Simulation summary

With HSE06, on the structure from r2SCANh, we obtain for monoclinic As₃H₂Mg₃NaO₁₂ (C2/c) an ε_∞ (HSE06) of 2.74. With a device simulation on DFT inputs, we obtain for orthorhombic B₂Ba₃N₄ (P2₁2₁2₁) (wavelength: 355, thickness: 2000, diameter: 50, bias: 3, gap: HSE06, bands: semilocal, hole mobility: 3) (remark: with an input set by hand) a photodiode hole mobility μ_h of 3.0 cm²/(V s). Calculations on monoclinic Fe₇O₁₆Si₄ (P2₁/c) with HSE06, on the structure from r2SCAN+U yield an ε_∞ (HSE06) of 3.68. Calculations on orthorhombic Hf-Nb-Mn compound Hf₂NbMn₃ (Amm2) with r2SCAN, from the optical spectrum yield a conduction-electron plasma energy of 1.51 eV. With DFT-r2SCAN, we obtain for the (110) orthorhombic BNZr₄ surface (Imma) a workfunction of 3.6 eV. With phonons at Γ and the response to a field (r2SCAN+rVV10), we obtain for tetragonal Cd₃Mg₂S₄Te (I4̄m2) a static dielectric constant ε_s (AMSET input) of 8.3 and an effective POP energy of 35 meV. With Boltzmann equation in the hybrid HSE06, we obtain for orthorhombic VO (vanadium oxide) (Pmmn) a proportion of κ_lat carried by interband phonon tunnelling at room temperature in HSE06 of 0.19 % and a mode-averaged phonon linewidth normalized by frequency at room temperature with the HSE06 hybrid functional of 0.6 %. Calculations on YTiP (P4/nmm) with DFT-r2SCAN yield an E_form of -1.2 eV/atom. With DFT-r2SCAN, we obtain for orthorhombic Y-Mg-Rh compound Y₆MgRh₂ (Immm) a bulk modulus B of 59 GPa. Calculations on monoclinic NaCd₂InS₄ (sodium cadmium indium sulfide) (Cm) with HSE06, with r2SCAN's spin-orbit correction yield a theoretical absorber energy bandgap (E_g) in the photodiode of 2.22 eV. With r2SCAN, from the optical spectrum, we obtain for cubic YBi₁₂O₂₀ (yttrium bismuth oxide) (I23) a conduction-electron plasma energy of 1.17 eV. With r2SCAN+rVV10, with independent particles, we obtain for hcp Zn (P63/mmc) an extinction coefficient k of the film at 365 nm of 4.63 and an optical constant n of the film at a wavelength of 365 nm of 0.90. With r2SCAN+rVV10, we obtain for DyPt2Si2 (I4/mmm) a current spin polarization P (majority minus minority) of 0.00 %, an rms group velocity of electrons at the Fermi energy of 5.88 10⁵ m/s, an ω_p,min over all directions of 4.81 eV, a ρλ of 11.1 10⁻¹⁶ Ω m², a minimum ρλ over the transport axes of 9.0 10⁻¹⁶ Ω m² and a ρλ along the worst axis of 12.5 10⁻¹⁶ Ω m². Calculations on Nb4SiC3 (P63/mmc) with DFT-r2SCAN yield a ħω_p (r²SCAN) of 4.19 eV, a ρ(300 K) for 8 nm × 8 nm wire from r2SCAN of 45.1 μΩ·cm, a ρ_ph(77 K) from Ziman's formula with r2SCAN of 5.72 μΩ·cm, a τ_Drude (300 K, r2SCAN) of 5.5 fs, a phonon-limited (1/ρ)(dρ/dT) at room temperature from r2SCAN of 0.415 % per K and a r2SCAN electrical resistivity anisotropy ratio (max/min) of 1.68. With r2SCANh, we obtain for tetragonal RaSr₃Zr₄O₁₂ (radium strontium zirconium oxide) (I4mm) a theoretical VBM–CBM gap of 4.7 eV. Calculations on orthorhombic Ca-Ir-In compound CaIrIn₄ (Pmma) with DFT-r2SCAN yield a current spin polarization P (majority minus minority) of 0.00 %, an ω_p,min over all directions of 2.97 eV, a max. eigenvalue of the ω_p tensor of 4.30 eV, a ρλ of 30.2 10⁻¹⁶ Ω m², a minimum ρλ over the transport axes of 20.8 10⁻¹⁶ Ω m² and a ρλ along the worst axis of 40.4 10⁻¹⁶ Ω m². Calculations on orthorhombic S₃TeZn₄ (Pmn2₁) with DD-r2SCANH with spin-orbit coupling yield a DD-r2SCANH minimum direct gap minus fundamental gap of 0.00 eV. With DFT-PBEsol, we obtain for monoclinic Co-Zn-Ga compound Co₄ZnGa₁₁ (P2/m) a theoretical VBM–CBM gap of 0.0 eV. Calculations on the (133) orthorhombic Nb-Mo compound Nb₈Mo surface (Fmmm) with r2SCAN+rVV10 yield a workfunction of 4.7 eV. Calculations on L21 Ag₂InPr with linear response in r2SCAN yield a r2SCAN electron-phonon coupling constant λ including any spin-orbit correction of 0.49. Calculations on the (100) surface of Y2GeTe4 (C2/m) with r2SCAN+rVV10 yield a γ_surf of 0.2 J/m^2. With HSE06 with spin-orbit coupling where it matters, at 300 K, we obtain for monoclinic BiCuO₂ (bismuth copper oxide) (P2₁/m) a density of states effective mass for electrons m_de with the HSE06 hybrid functional of 0.50 m₀. Calculations on spinel MgTe₄Y₂ (bands: hse06, direction: fastest, kelvin: 300, field: 100, length: 50, mass: 0.5) with ensemble Monte Carlo (on r2SCAN's valleys corrected by HSE06, with an input set by hand) (remark: with an input chosen by hand) yield a peak drift velocity v_p of electrons of 0.78 10⁷ cm/s, a field required for 90% of maximum electron velocity of 120 kV/cm, an electric field at peak electron drift velocity of 160 kV/cm, an electron velocity roll-off from the peak field E_p to 2E_p of 28 %, a drift velocity of electrons in an electric field of 100 kV/cm of 0.60 10⁷ cm/s and an average electron energy at 100 kV/cm of 0.100 eV. Calculations on Pt3Pb2Te2 (Pmmn) with r2SCAN+rVV10 yield a bulk modulus B of 45 GPa. Calculations on rhombohedral Mn₄RhS₈ (manganese rhodium sulfide) (R3m) with DFT-HSE06 yield a theoretical VBM–CBM gap of 0.0 eV. With DD-RSH-CAM with spin-orbit coupling, we obtain for orthorhombic AsMgPSi (I2₁2₁2₁) a theoretical VBM–CBM gap of 2.0 eV. With DFT-r2SCAN, we obtain for monoclinic As₂CaO₈Sn (C2/c) a net spin moment of 0.0 μB per atom. Calculations on orthorhombic GaAl₄Sb₅ (gallium aluminum antimonide) (Imm2) with Boltzmann equation in r2SCAN yield a fraction of the phonon thermal conductivity carried by interband tunneling at room temperature (r2SCAN BTE) of 0.43 %, a lattice thermal conductivity anisotropy κ_max/κ_min at room temperature (r2SCAN) of 1.3, a lattice thermal conductivity along the least conductive direction at room temperature (r2SCAN) of 32.91 W m-1 K-1, a mean phonon Γ/ω (r2SCAN, 300 K) of 0.3 % and an average κ_L at room temperature (BTE, r2SCAN) of 37.83 W m-1 K-1. With Slack's formula on r2SCAN's elastic constants, we obtain for monoclinic Ca₅ZnO₆ (calcium zinc oxide) (C2/m) a κ_L (Slack, 300 K) of 12.6 W m-1 K-1. Experimentally, ZnMoO4 (P-1) has a formation enthalpy of -1139.7 kJ/mol. Calculations on monoclinic ZnMoO₄ (zinc molybdenum oxide) (P2/c) with DFT-r2SCAN yield an E_form of -2.0 eV/atom. Calculations on orthorhombic ClFSn (Pnma) with HSE06+D3 yield an E_form of -1.7 eV/atom. Calculations on the (310) surface of KCo4Sb12 (Im-3) with DFT-r2SCAN yield a γ_surf of 0.8 J/m^2.